First-principles data

We ran HSE06 on rhombohedral Ge5Si4C (No. 160) and found that its calculated VBM–CBM gap is 0.00 eV.